Simulation summary

B2GP-PLYP-D3(BJ)//ωB97X-D3(BJ) predicts that the gas-phase dissociative ionization e⁻ + Al(SiMe3)Cl → Al(SiMe3)⁺ + Cl + 2 e⁻ (remark: not checked against measurements) has a thermochemical onset at 0 K of 10.47 eV.
PBE0-D3(BJ)//ωB97X-D3(BJ) gives the gas-phase ion-pair formation e⁻ + HfCpF → HfCp⁺ + F⁻ + e⁻ (remark: not checked against measurements; a ground state's spin is unsure) a thermochemical onset at 0 K of 9.51 eV.
r2SCAN-D4//ωB97X-D3(BJ) predicts that TaHCl⁺ formation from gas-phase TaHCl2 (e⁻ + TaHCl2 → TaHCl⁺ + Cl + 2e⁻) (remark: not checked against measurements) has a thermochemical onset at 0 K of 12.79 eV.
r2SCAN-D4//ωB97X-D3(BJ) gives the gas-phase dissociative electron attachment e⁻ + SiF4(NHMe2) → SiF3(NHMe2) + F⁻ (remark: not checked against measurements) a thermochemical onset at 0 K of 3.35 eV.
PBE0-D3(BJ)//ωB97X-D3(BJ) gives the gas-phase dissociative electron attachment e⁻ + MoMeF → MoF⁻ + CH3 (remark: not checked against measurements; a ground state's spin is unsure) a thermochemical onset at 0 K of 1.76 eV.
ωB97M-V//ωB97X-D3(BJ) gives the gas-phase dissociative ionization e⁻ + Al(NCO)2 → Al(NCO)⁺ + NCO + 2 e⁻ (remark: not checked against measurements) a thermochemical onset at 0 K of 12.21 eV.
ωB97M-V//ωB97X-D3(BJ) gives the gas-phase dissociative ionization e⁻ + Hf(vinyl)Cl3 → Hf(vinyl)Cl2 + Cl⁺ + 2 e⁻ (remark: not checked against measurements) a thermochemical onset at 0 K of 18.23 eV.
PBE0-D3(BJ)//ωB97X-D3(BJ) gives the gas-phase dissociative electron attachment e⁻ + Ga(Me-amd) → Ga⁻ + Me-amd (Me-amd: N,N'-dimethylacetamidinato) (remark: not checked against measurements; an atom's spin-orbit lowering may be too small) a thermochemical onset at 0 K of 3.23 eV.
B2GP-PLYP-D3(BJ)//ωB97X-D3(BJ) predicts that gas-phase negative ion formation via e⁻ + AlFI2 → AlI2 + F⁻ (remark: not checked against measurements) has a thermochemical onset at 0 K of 3.03 eV.
CCSD(T)//ωB97X-D3(BJ) gives the gas-phase dissociative electron attachment e⁻ + Re(NMe2) → Re + NMe2⁻ (remark: not checked against measurements) a thermochemical onset at 0 K of 1.61 eV.
B2GP-PLYP-D3(BJ)//ωB97X-D3(BJ) gives the gas-phase ion-pair formation e⁻ + Sn(OH)(Me-amd) → Sn(Me-amd)⁺ + OH⁻ + e⁻ (Me-amd: N,N'-dimethylacetamidinato) (remark: not checked against measurements) a thermochemical onset at 0 K of 7.77 eV.
B2GP-PLYP-D3(BJ)//ωB97X-D3(BJ) gives the gas-phase ion-pair formation e⁻ + LaCl3(NHMe2) → LaCl3⁻ + HNMe2⁺ + e⁻ (remark: not checked against measurements) a thermochemical onset at 0 K of 8.26 eV.
r2SCAN-D4//ωB97X-D3(BJ) predicts that the gas-phase dissociative ionization e⁻ + ZnEt2(NCMe) → ZnEt2⁺ + MeCN + 2 e⁻ (NCMe: acetonitrile) (remark: not checked against measurements) has a thermochemical onset at 0 K of 8.03 eV.
r2SCAN-D4//ωB97X-D3(BJ) predicts that dissociative electron capture by gaseous Ru(CO)2(PF3) to form the Ru(CO)(PF3)⁻ anion and neutral CO (remark: not checked against measurements) has a thermochemical onset at 0 K of 0.25 eV.
PBE0-D3(BJ)//ωB97X-D3(BJ) predicts that the formation of the La(NH2)⁺/NH2⁻ ion pair in electron collisions with free La(NH2)2 molecules (remark: not checked against measurements) has a thermochemical onset at 0 K of 8.50 eV.
r2SCAN-D4//ωB97X-D3(BJ) gives dissociative ionization of gaseous Al(CF3)Cl2 by electron impact to give AlCl2 + CF3⁺ + 2 e⁻ (remark: not checked against measurements) a thermochemical onset at 0 K of 12.10 eV.
ωB97M-V//ωB97X-D3(BJ) predicts that the gas-phase dissociative electron attachment e⁻ + MgH(NEtMe) → MgH + NEtMe⁻ (remark: not checked against measurements) has a thermochemical onset at 0 K of 2.44 eV.
ωB97M-V//ωB97X-D3(BJ) gives CCl2CCl⁺ formation from gas-phase C2Cl4 (e⁻ + C2Cl4 → CCl2CCl⁺ + Cl + 2e⁻) (parent molecule: tetrachloroethylene) a thermochemical onset at 0 K of 12.53 eV.
r2SCAN-D4//ωB97X-D3(BJ) gives dissociative electron attachment to gas-phase VF producing V⁻ and F (remark: not checked against measurements) a thermochemical onset at 0 K of 5.32 eV.
B2GP-PLYP-D3(BJ)//ωB97X-D3(BJ) predicts that the gas-phase dissociative electron attachment e⁻ + SrCp2 → SrCp⁻ + Cp (remark: not checked against measurements) has a thermochemical onset at 0 K of 3.18 eV.
r2SCAN-D4//ωB97X-D3(BJ) gives the gas-phase dissociative electron attachment e⁻ + FeCpH → FeH + Cp⁻ (remark: not checked against measurements) a thermochemical onset at 0 K of 1.99 eV.
r2SCAN-D4//ωB97X-D3(BJ) predicts that the gas-phase dissociative ionization e⁻ + SiCl2(OiPr) → SiCl(OiPr)⁺ + Cl + 2 e⁻ (remark: not checked against measurements) has a thermochemical onset at 0 K of 11.58 eV.
CCSD(T)//ωB97X-D3(BJ) predicts that e + W(CO)2(NH3) → CO + W(CO)(NH3)+ + 2e (dissociative ionization, gas phase) (remark: not checked against measurements; a large triples correction) has a thermochemical onset at 0 K of 7.91 eV.
ωB97M-V//ωB97X-D3(BJ) gives the gas-phase dissociative electron attachment e⁻ + NiF(dmap) → Ni(dmap)⁻ + F (dmap: 1-dimethylamino-2-propoxo) (remark: not checked against measurements; a ground state's spin is unsure) a thermochemical onset at 0 K of 5.02 eV.